DFT results

formula; system; method; remark; result
elementary step AlHCl* + * → AlCl* + H* on Cu(111); -; harmonic transition-state theory on RPBE//rev-vdW-DF2; -; "log10 of the forward rate constant in s⁻¹ (200 °C) 12.8; log10 of the forward rate constant in s⁻¹ (300 °C) 12.8; log10 of the forward rate constant in s⁻¹ (400 °C) 12.9; log10 of the backward rate constant in s⁻¹ (300 °C, per site at unit coverages) 10.6"
Al(CH3O)I(ads) → AlI(ads) + CH3O(ads) on Al3Ta(110) with Al termination; -; harmonic transition-state theory on rev-vdW-DF2; "this method missed its lab check on barriers; the saddle has no imaginary mode on a rigid slab"; "log10 of the forward rate constant in s⁻¹ (200 °C) 4.9; log10 of the forward rate constant in s⁻¹ (300 °C) 6.2; log10 of the forward rate constant in s⁻¹ (400 °C) 7.2"
the reaction HCOOH* + F* → HCOO* + HF* on Ir(211); -; harmonic transition-state theory on RPBE//rev-vdW-DF2; "a lower minimum lies just before the saddle; the saddle is mainly another motion than the bond's breaking"; "log10 of the forward rate constant in s⁻¹ (200 °C, per site at unit coverages) 11.3; log10 of the forward rate constant in s⁻¹ (300 °C, per site at unit coverages) 11.4; log10 of the forward rate constant in s⁻¹ (400 °C, per site at unit coverages) 11.6"
the reaction Ru(C6H6)(chd)* + O* → Ru(cyclo[CCHCHCHCHCH])(chd)* + OH* on Ru(10-15); chd: 1,3-cyclohexadiene; harmonic transition-state theory on RPBE//rev-vdW-DF2; -; "log10 of the forward rate constant in s⁻¹ (200 °C, per site at unit coverages) 0.3; log10 of the forward rate constant in s⁻¹ (300 °C, per site at unit coverages) 2.7; log10 of the forward rate constant in s⁻¹ (400 °C, per site at unit coverages) 4.3; log10 of the backward rate constant in s⁻¹ (300 °C, per site at unit coverages) -11.3"
SiClI* dissociation to SiCl* + I* on Si-terminated RhSi(011), a MnP-type structure indexed with b < a < c; -; harmonic transition-state theory on rev-vdW-DF2; this method missed its lab check on barriers; "log10 of the forward rate constant in s⁻¹ (200 °C) 9.1; log10 of the forward rate constant in s⁻¹ (300 °C) 9.7; log10 of the forward rate constant in s⁻¹ (400 °C) 10.2; log10 of the backward rate constant in s⁻¹ (300 °C, per site at unit coverages) 9.5"
elementary step CH3CH2CH2* + * → CH3CH2CH* + H* on Co(0001); -; harmonic transition-state theory on rev-vdW-DF2; this method missed its lab check on barriers; "log10 of the forward rate constant in s⁻¹ (200 °C) 9.3; log10 of the forward rate constant in s⁻¹ (300 °C) 10.0; log10 of the forward rate constant in s⁻¹ (400 °C) 10.6; log10 of the backward rate constant in s⁻¹ (300 °C, per site at unit coverages) 7.6"
CH4(ads) → CH3(ads) + H(ads) on Si-terminated CoSi2(111); -; harmonic transition-state theory on optB88-vdW//rev-vdW-DF2; "the same calculation in rev-vdW-DF2 missed its lab check on barriers; the barrier may be too low, as DFT didn't follow the whole path"; "log10 of the forward rate constant in s⁻¹ (200 °C) -4.3; log10 of the forward rate constant in s⁻¹ (300 °C) -2.0; log10 of the forward rate constant in s⁻¹ (400 °C) -0.3; log10 of the backward rate constant in s⁻¹ (300 °C, per site at unit coverages) 0.2; log10 of the reaction probability per collision from the gas (300 °C) -12.7"
CH3CCH* dissociation into CH3CC* + H* on ScSi(010) (Sc/Si termination, c < a < b setting); -; harmonic transition-state theory on optB88-vdW//rev-vdW-DF2; the same calculation in rev-vdW-DF2 missed its lab check on barriers; "log10 of the forward rate constant in s⁻¹ (200 °C) 7.6; log10 of the forward rate constant in s⁻¹ (300 °C) 8.7; log10 of the forward rate constant in s⁻¹ (400 °C) 9.6; log10 of the backward rate constant in s⁻¹ (300 °C, per site at unit coverages) 5.7; log10 of the reaction probability per collision from the gas (300 °C) 0.0"
the reaction Ru(dmbd)(CO)2* → Ru(dmbd)(CO)* + CO* on Al-terminated RuAl(100); dmbd: 2,3-dimethylbutadiene; harmonic transition-state theory on optB88-vdW//rev-vdW-DF2; the same calculation in rev-vdW-DF2 missed its lab check on barriers; "log10 of the forward rate constant in s⁻¹ (200 °C) 5.0; log10 of the forward rate constant in s⁻¹ (300 °C) 6.1; log10 of the forward rate constant in s⁻¹ (400 °C) 6.9; log10 of the backward rate constant in s⁻¹ (300 °C, per site at unit coverages) 4.8"
reaction Mo(CH2CHCH2)Cp(CO)2* → Mo(CH2CHCH2)Cp(CO)* + CO* on Mo(110); -; harmonic transition-state theory on optB88-vdW//rev-vdW-DF2; "the same calculation in rev-vdW-DF2 missed its lab check on barriers; it probably has a faster way to split"; "log10 of the forward rate constant in s⁻¹ (200 °C) 9.2; log10 of the forward rate constant in s⁻¹ (300 °C) 9.9; log10 of the forward rate constant in s⁻¹ (400 °C) 10.4; log10 of the backward rate constant in s⁻¹ (300 °C, per site at unit coverages) 7.7; log10 of the reaction probability per collision from the gas (300 °C) 0.0"
the reaction CCHCHCHCCHCHC* → CCHCHCHC* + CHCHC* on Rh(111) precovered with 4.0 N per nm²; 1.01 nm² cell; harmonic transition-state theory on rev-vdW-DF2; "this method missed its lab check on clean surfaces' barriers; the layer rearranges into a higher form than its reference, and a lower one may exist"; "log10 of the forward rate constant in s⁻¹ (200 °C) 0.8; log10 of the forward rate constant in s⁻¹ (300 °C) 3.1; log10 of the forward rate constant in s⁻¹ (400 °C) 4.7; log10 of the backward rate constant in s⁻¹ (300 °C, per site at unit coverages) 3.4"
dissociation step *CH3C(C)NCHCHN → *CH3CC + *NCHCHN on the (110) facet of NiAl terminated by both Al and Ni; -; harmonic transition-state theory on r²SCAN+rVV10//rev-vdW-DF2; the same calculation in rev-vdW-DF2 missed its lab check on barriers; "log10 of the forward rate constant in s⁻¹ (200 °C) 2.0; log10 of the forward rate constant in s⁻¹ (300 °C) 4.0; log10 of the forward rate constant in s⁻¹ (400 °C) 5.3; log10 of the backward rate constant in s⁻¹ (300 °C, per site at unit coverages) 3.6"
the reaction Al(CH3)2ClI* + TiI3* → Ti(CH3)I3* + Al(CH3)ClI* on Al-terminated γ-TiAl(110); -; harmonic transition-state theory on rev-vdW-DF2; "this method missed its lab check on barriers; the saddle is only one stage's, and another may be higher; the barrier may be too low, as DFT didn't follow the whole path; DFT didn't follow the whole path"; "log10 of the forward rate constant in s⁻¹ (200 °C, per site at unit coverages) 3.1; log10 of the forward rate constant in s⁻¹ (300 °C, per site at unit coverages) 4.6; log10 of the forward rate constant in s⁻¹ (400 °C, per site at unit coverages) 5.7; log10 of the backward rate constant in s⁻¹ (300 °C, per site at unit coverages) 2.4"
the reaction SiHOCH(CH2N(CH3)2)(CH3)* → SiOCH(CH2N(CH3)2)(CH3)* + H* on Ni/Si-terminated NiSi(111); -; harmonic transition-state theory on rev-vdW-DF2; "this method missed its lab check on barriers; the surface itself rearranges; the saddle has no imaginary mode on a rigid slab"; "log10 of the forward rate constant in s⁻¹ (200 °C) 10.8; log10 of the forward rate constant in s⁻¹ (300 °C) 11.1; log10 of the forward rate constant in s⁻¹ (400 °C) 11.4"
Al–ligand bond scission in Al(N(CH3)2)Br* yielding AlBr* and N(CH3)2* on the Al/Sc-terminated (111) surface of Al3Sc; -; harmonic transition-state theory on optB88-vdW//rev-vdW-DF2; "the same calculation in rev-vdW-DF2 missed its lab check on barriers; no saddle was found on the path"; "log10 of the forward rate constant in s⁻¹ (200 °C) 7.3; log10 of the forward rate constant in s⁻¹ (300 °C) 8.6; log10 of the forward rate constant in s⁻¹ (400 °C) 9.6; log10 of the backward rate constant in s⁻¹ (300 °C, per site at unit coverages) 11.9"
reaction step RhCl(PF3)2* + Al(CH3CH(CH2)CH3)2* → Rh(PF3)2* + Al(CH3CH(CH2)CH3)2Cl* on RhAl(110) with both Al and Rh in the terminating layer; -; harmonic transition-state theory on RPBE//rev-vdW-DF2; no saddle, as the path falls straight to the products; "log10 of the forward rate constant in s⁻¹ (200 °C, per site at unit coverages) 12.0; log10 of the forward rate constant in s⁻¹ (300 °C, per site at unit coverages) 12.2; log10 of the forward rate constant in s⁻¹ (400 °C, per site at unit coverages) 12.3"
the reaction CH2NH* → CHNH* + H* on Si-terminated IrSi(011) (axes b < a < c); -; harmonic transition-state theory on r²SCAN+rVV10//rev-vdW-DF2; the same calculation in rev-vdW-DF2 missed its lab check on barriers; "log10 of the forward rate constant in s⁻¹ (200 °C) 10.0; log10 of the forward rate constant in s⁻¹ (300 °C) 10.6; log10 of the forward rate constant in s⁻¹ (400 °C) 11.0; log10 of the backward rate constant in s⁻¹ (300 °C, per site at unit coverages) 6.2; log10 of the reaction probability per collision from the gas (300 °C) 0.0"
SiH3Cl(ads) → SiH3(ads) + Cl(ads) on Si-terminated Mo3Si(110); -; harmonic transition-state theory on r²SCAN+rVV10//rev-vdW-DF2; the same calculation in rev-vdW-DF2 missed its lab check on barriers; "log10 of the forward rate constant in s⁻¹ (200 °C) 10.2; log10 of the forward rate constant in s⁻¹ (300 °C) 10.6; log10 of the forward rate constant in s⁻¹ (400 °C) 10.9; log10 of the backward rate constant in s⁻¹ (300 °C, per site at unit coverages) 10.9; log10 of the reaction probability per collision from the gas (300 °C) 0.0"
surface reaction Ta(NH2)I(a) → Ta(NH2)(a) + I(a) on the N termination of ε-TaN(10-11); -; harmonic transition-state theory on rev-vdW-DF2; this method missed its lab check on barriers; "log10 of the forward rate constant in s⁻¹ (200 °C) 11.4; log10 of the forward rate constant in s⁻¹ (300 °C) 11.6; log10 of the forward rate constant in s⁻¹ (400 °C) 11.7; log10 of the backward rate constant in s⁻¹ (300 °C, per site at unit coverages) 11.6"
CH3CCH3(ads) → CH3CCH2(ads) + H(ads) on Al-terminated Al3Ti(110); -; harmonic transition-state theory on optB88-vdW//rev-vdW-DF2; the same calculation in rev-vdW-DF2 missed its lab check on barriers; "log10 of the forward rate constant in s⁻¹ (200 °C) 0.7; log10 of the forward rate constant in s⁻¹ (300 °C) 2.8; log10 of the forward rate constant in s⁻¹ (400 °C) 4.4; log10 of the backward rate constant in s⁻¹ (300 °C, per site at unit coverages) 4.9"
loss of one Cl atom from adsorbed AlH3Cl to the surface, forming AlH3* and Cl*, on Al-terminated CuAl2(001) (θ phase); -; harmonic transition-state theory on RPBE//rev-vdW-DF2; -; "log10 of the forward rate constant in s⁻¹ (200 °C) 10.1; log10 of the forward rate constant in s⁻¹ (300 °C) 10.7; log10 of the forward rate constant in s⁻¹ (400 °C) 11.1; log10 of the backward rate constant in s⁻¹ (300 °C, per site at unit coverages) 10.1"
dissociation of adsorbed SiF2I into SiFI* and F* on Si-terminated t-MoSi2(112) (tetragonal); -; harmonic transition-state theory on r²SCAN+rVV10//rev-vdW-DF2; "the same calculation in rev-vdW-DF2 missed its lab check on barriers; only an estimate, as no saddle converged"; "log10 of the forward rate constant in s⁻¹ (200 °C) 9.0; log10 of the forward rate constant in s⁻¹ (300 °C) 9.6; log10 of the forward rate constant in s⁻¹ (400 °C) 10.0; log10 of the backward rate constant in s⁻¹ (300 °C, per site at unit coverages) 7.8"
CH3N(CH)CH2(ads) → CH3N(CH)CH(ads) + H(ads) on IrAl(110) with mixed Al/Ir termination; -; harmonic transition-state theory on optB88-vdW//rev-vdW-DF2; the same calculation in rev-vdW-DF2 missed its lab check on barriers; "log10 of the forward rate constant in s⁻¹ (200 °C) 3.8; log10 of the forward rate constant in s⁻¹ (300 °C) 5.4; log10 of the forward rate constant in s⁻¹ (400 °C) 6.5; log10 of the backward rate constant in s⁻¹ (300 °C, per site at unit coverages) 2.1"
the reaction CH3O* → HCHO* + H* on W(110); -; harmonic transition-state theory on optB88-vdW//rev-vdW-DF2; the same calculation in rev-vdW-DF2 missed its lab check on barriers; "log10 of the forward rate constant in s⁻¹ (200 °C) 4.2; log10 of the forward rate constant in s⁻¹ (300 °C) 5.7; log10 of the forward rate constant in s⁻¹ (400 °C) 6.7; log10 of the backward rate constant in s⁻¹ (300 °C, per site at unit coverages) 2.5"
reaction Co(CO)* → Co* + CO* on Al/Co-terminated CoAl(110); -; harmonic transition-state theory on r²SCAN+rVV10//rev-vdW-DF2; "the same calculation in rev-vdW-DF2 missed its lab check on barriers; the energy of spin polarization is rev-vdW-DF2's; the program warned about an electronic state; the slab's lower magnetic state isn't used"; "log10 of the forward rate constant in s⁻¹ (200 °C) 11.7; log10 of the forward rate constant in s⁻¹ (300 °C) 11.8; log10 of the forward rate constant in s⁻¹ (400 °C) 11.9; log10 of the backward rate constant in s⁻¹ (300 °C, per site at unit coverages) 7.6"
the reaction CH2NH* → CH2N* + H* on Si-terminated C54-TiSi2(111); -; harmonic transition-state theory on optB88-vdW//rev-vdW-DF2; the same calculation in rev-vdW-DF2 missed its lab check on barriers; "log10 of the forward rate constant in s⁻¹ (200 °C) 1.2; log10 of the forward rate constant in s⁻¹ (300 °C) 3.4; log10 of the forward rate constant in s⁻¹ (400 °C) 4.9; log10 of the backward rate constant in s⁻¹ (300 °C, per site at unit coverages) 4.3; log10 of the reaction probability per collision from the gas (300 °C) -0.3"
dissociation of adsorbed MoH into adsorbed Mo and H on Si-terminated Mo5Si3(110); -; harmonic transition-state theory on r²SCAN+rVV10//rev-vdW-DF2; "the same calculation in rev-vdW-DF2 missed its lab check on barriers; the saddle has no imaginary mode on a rigid slab; DFT didn't follow the whole path"; "log10 of the forward rate constant in s⁻¹ (200 °C) 12.1; log10 of the forward rate constant in s⁻¹ (300 °C) 12.3; log10 of the forward rate constant in s⁻¹ (400 °C) 12.5"
dissociation step *Co(CH2CHCH2)(CO)3 → *Co(CO)3 + *CH2CHCH2 on the (100) facet of CoSi terminated by both Co and Si; -; harmonic transition-state theory on rev-vdW-DF2; this method missed its lab check on barriers; "log10 of the forward rate constant in s⁻¹ (200 °C) 1.6; log10 of the forward rate constant in s⁻¹ (300 °C) 3.7; log10 of the forward rate constant in s⁻¹ (400 °C) 5.2; log10 of the backward rate constant in s⁻¹ (300 °C, per site at unit coverages) -11.8; log10 of the reaction probability per collision from the gas (300 °C) 0.0"
the reaction CH3CNHCH3* → CH3CNHCH2* + H* on Ni-terminated δ-Ni2Si(100) (axes b < a < c); -; harmonic transition-state theory on RPBE//rev-vdW-DF2; -; "log10 of the forward rate constant in s⁻¹ (200 °C) 4.8; log10 of the forward rate constant in s⁻¹ (300 °C) 6.1; log10 of the forward rate constant in s⁻¹ (400 °C) 7.1; log10 of the backward rate constant in s⁻¹ (300 °C, per site at unit coverages) 8.2"
SiH3OCH3(ads) → CH3O(ads) + SiH3(ads) on TaSi2(10-12) with Si termination; -; harmonic transition-state theory on RPBE//rev-vdW-DF2; -; "log10 of the forward rate constant in s⁻¹ (200 °C) 10.7; log10 of the forward rate constant in s⁻¹ (300 °C) 11.0; log10 of the forward rate constant in s⁻¹ (400 °C) 11.2; log10 of the backward rate constant in s⁻¹ (300 °C, per site at unit coverages) 8.1; log10 of the reaction probability per collision from the gas (300 °C) -4.7"
the reaction C2* → 2 C* on Pt(111); -; harmonic transition-state theory on rev-vdW-DF2; "this method missed its lab check on barriers; no saddle, as the path falls straight to the products"; "log10 of the forward rate constant in s⁻¹ (200 °C) 11.2; log10 of the forward rate constant in s⁻¹ (300 °C) 11.4; log10 of the forward rate constant in s⁻¹ (400 °C) 11.6; log10 of the backward rate constant in s⁻¹ (300 °C, per site at unit coverages) 1.3"
the reaction Mo(HF)(NH)F5* → Mo(NH)F5* + HF* on Mo/N-terminated β-Mo2N(001); -; harmonic transition-state theory on RPBE//rev-vdW-DF2; "a bond is so stretched that an adsorbate may be little more than its pieces; only an estimate, as no saddle converged"; "log10 of the forward rate constant in s⁻¹ (200 °C) 12.2; log10 of the forward rate constant in s⁻¹ (300 °C) 12.2; log10 of the forward rate constant in s⁻¹ (400 °C) 12.2"